DFT results

HfSeTe, 2D slab, 2L, parallel orientation, Te eclipsing Te / PBE+D3(BJ) (remark: doubtful) / E_vac − EF: 4.85 eV
Ti4Ag2LiCu (P4mm, #99), superlattice period 2 + 2 / PBE / density of states within about 0.4 eV of the Fermi energy: 0.624 states/eV per atom
B2S2Te, 2D slab, bilayer, 180° twist, S on top of S / LDA / density of states within about 0.2 eV of the Fermi energy: 0.315 states/eV per atom
Zr4H7O (P-43m, #215) / SCAN (remark: doubtful) / density of states within about 0.4 eV of the Fermi energy: 0.287 states/eV per atom
PbHfO3 (P4mm, #99) / WC / electron effective mass m*: 0.31 m_0
ordered GaP0.75As0.25 (Amm2, #38) / mBJ / hole effective mass (harmonic mean over directions): 0.253 m_0
Cu2TlInSe2S2 (C2, #5), superlattice period 1 + 1 / PBE / formation enthalpy: -0.36 eV/atom
SnPbGeSi (Pmm2, #25), superlattice period 3 + 3 / PBEsol / volumetric mass density: 6.108 g/cm^3 / average distance from each atom to its closest neighbor: 2.648 Å / lattice parameter along the a axis: 4.339 Å / lattice parameter b: 4.345 Å / lattice parameter c: 18.46 Å / Sn–neighbour distance averaged over the 4 closest atoms: 2.635 Å
HfTiSiGe (Pm, #6) / r2SCAN+rVV10 / density of states within about 0.4 eV of the Fermi energy: 0.329 states/eV per atom
ordered Si0.5Ge0.5O2 (F-43m, #216) / PBE+D3(BJ) (remark: doubtful) / hole effective mass (harmonic mean over directions): 1.731 m_0
SnSeTe, 2D slab, bilayer, 0° twist, Te atop Se / PBE+D3(BJ) / lattice parameter along the a axis: 3.930 Å / average distance from each atom to its closest neighbor: 2.819 Å / thickness excluding van der Waals radii: 10.54 Å / interlayer separation d (center to center): 7.112 Å
ordered Si0.375Ge0.375Sn0.25 (Pc, #7), superlattice period 2 + 2 / PBEsol / volume per atom: 24.4 A^3/atom